Simulation summary

Task: estimate the r²SCAN+rVV10 result for La₆Bi₂Te₃S (C2/m).
Answer: DOS at EF 0.33 per eV per atom

Q: What does r2SCAN give for BaZn(SeO₄)₂ (R-3)?
A: The Ba 5p orbital occupancy per atom is 6.0, the barycentre of the filled part of the Ba 5p band referenced to the valence band edge Ev is -10.25 eV, the Zn 3d orbital occupancy per atom is 9.9, the barycentre of the filled part of the Zn 3d band referenced to the valence band edge Ev is -3.45 eV, the Se 4p orbital occupancy per atom is 1.4 and the barycentre of the filled part of the Se 4p band referenced to the valence band edge Ev is -5.23 eV.

Q: What does r²SCAN+U give for MgFe₂(PO₄)₂ (P1)?
A: The E_above_hull is 37 meV per atom and the calculated density is 3.64 g/cm³.

Task: estimate the r2SCAN result for La2Ni4CuSb3 (P-4m2).
Answer: La 5d orbital occupancy per atom 2.3, occupied La 5d band center relative to the Fermi level -2.60 eV, La 4f orbital occupancy per atom 0.2, occupied La 4f band center relative to the Fermi level -1.83 eV, Ni 3d orbital occupancy per atom 9.0 and occupied Ni 3d band center relative to the Fermi level -1.74 eV

Task: estimate the HSE06 result for Fr₂NbF₆ (C2/m).
Answer: calculated energy gap 2.33 eV

Q: What does r2SCAN give for LaFe₂SiC (Cmcm)?
A: The calculated energy gap is 0.00 eV.

Q: What does r2SCAN give for CaTi₂O₅ (C2)?
A: The band gap pressure coefficient is -19.6 meV/GPa, the calculated band gap volume deformation potential is 2.79 eV, the calculated slope of the minimum direct gap vs. ln(V/V0) is 2.28 eV and the bulk modulus under hydrostatic loading is 142 GPa.

Task: estimate the r2SCAN result for Ta₅NbIr₂ (P-4m2).
Answer: DOS at EF 0.34 per eV per atom